Compound; System; Functional; Remark; Result
4H-SiC(0001), otherwise H-terminated; reaction H(g) + SiH3* → SiH2* + H2(g) (abstraction by a radical) at a surface Si atom, a neighbouring Si bears H, 0.98 nm² cell; rev-vdW-DF2//r2SCAN+rVV10; "r2SCAN+rVV10 missed its lab check on barriers; no saddle was found"; energetic span δE, max(Ej − Ei) with state j after state i, desorption included 0.05 eV
hydroxylated α-Al2O3(1-102) with 4.1 terminal and 4.1 bridging OH per nm²; etch step *Al + *OH + HF(g) + NH3(g) → *Al-F + H2O(g) + NH3(g) (HF turning OH into H2O, with NH3 as the proton's relay), 1.22 nm² cell; RPBE//r2SCAN+rVV10; "not checked against measurements; a barrierless path may exist; a better way to the gas may need less; a higher saddle may lie on the way; the saddle covers only a later part of the step"; maximum energy increase from any state to any later state along the reaction path, counting desorption 1.60 eV
S in-diffusion at the ferromagnetic Ni(100) surface; 1.8 S atoms/nm², from its most stable site on the surface to that 2.15 to 4.3 Å deep; rev-vdW-DF2; "not checked against measurements; the saddle leads to a state with a displaced host atom"; overall energy barrier without zero-point correction 4.07 eV
α-AlF3(01-12) with an added AlF3 monomer; ligand transfer F* + SiI(CH3)3 → I* + SiF(CH3)3, which hands I to the added Al atom (originally bonded to 5 F), 1.92 nm² cell; ωB97M-V//r2SCAN+rVV10; "r2SCAN+rVV10 missed its lab check on barriers; a higher saddle may lie on the way; a lower path may exist; the barrier may be largely the molecule's release from another site; the product has a lower form"; highest overall barrier between any state and a later state, with the desorption step counted 1.82 eV